compound; case; method; remark; transition level above valence band of amorphous In2O3 (+4/+2) [eV]
V_O with 2 added H near the a-HfO2/a-In2O3 interface; 2.0 Å into the amorphous HfO2 from interface 1; r²SCAN; "one site in one model; one charge is only metastable; the passivant doesn't stay bonded at the defect; the same calculation in HSE06 missed its lab check"; 2.16